Simulation summary

| Formula | Symmetry | Case | Method | Remark | Heat of formation [eV/atom] |
|---|---|---|---|---|---|
| MgC12 | - | freestanding sheet | r²SCAN+rVV10 | doubtful: it includes the strain energy of another functional's geometry | 0.10 |
| Ti2RuRhCo2Al2 | P-4m2, #115 | - | PET-OMat-S (machine-learned potential) | - | -0.77 |
| Ta2MnFeIr2Al2 | P-4m2 | - | MS0 | - | -0.71 |
| GeC (germanium carbide) | P-4m2, #115 | - | LAK | - | 1.12 |
| Ti2TaNbNi2Al10 | I4/mmm, #139 | - | DFT-PBEsol | - | -0.28 |
| CsBiTe2 | R3m, #160 | - | PET-MAD-S 1.6 (machine-learned potential) | - | -0.75 |
| NiGe2P3 | Cm | - | DFT-r2SCAN | - | -0.17 |
| LaY2Co2B2C3 | I4/mmm, #139 | - | DFT-PBEsol | - | -0.27 |
| MnFe3 | Pmma, #51 | - | DFT-HSE06 | doubtful: it includes the strain energy of another functional's geometry | 0.44 |
| Ni9GeSb2 | P4/mmm, #123 | - | DFT-HSE06 | - | -0.18 |
| Hf2Nb2Ge3 | C2/m, #12 | - | DFT-r2SCAN | - | -0.44 |
| LiBaCoH6 | F-43m, #216 | - | RPA@r²SCAN | - | -0.34 |
| Ti3Mo5 | Cmmm, #65 | - | DFT-r2SCAN | doubtful: it includes the strain energy of another functional's geometry | -0.06 |
| MnCu7 | I4/mmm, #139 | - | DFT-r2SCAN | doubtful: it includes the strain energy of another functional's geometry | 0.01 |
| Ni4AuAl3 | P4/mmm, #123 | - | DFT-PBEsol | - | -0.52 |
| Y2ScIrAl3Sn2 | Amm2, #38 | - | DFT-PBEsol | - | -0.81 |
| Li2CN2 (dilithium cyanamide) | I4/mmm, #139 | - | MACE-MPA-0 (machine-learned potential) | - | -0.76 |
| Cr3Hf4 | I4/mmm, #139 | - | PET-OMat-S (machine-learned potential) | - | 0.17 |
| Ag3CuCl8 | R-3m, #166 | - | vdW-DF2 | - | -0.74 |
| LaPtGa2 | Cmmm, #65 | - | DFT-PBEsol | - | -0.88 |
| TaTiCo3Al3 | Pmm2 | - | DFT-HSE06 | doubtful: it includes the strain energy of another functional's geometry | -0.03 |
| Y2SnGeO7 | Cm, #8 | - | MACE-MPA-0 (machine-learned potential) | - | -2.67 |
| VRu2Ga | Pm-3m | - | DFT-PBEsol | - | -0.43 |
| In2AsP | Imma, #74 | - | DFT-PBEsol | - | -0.05 |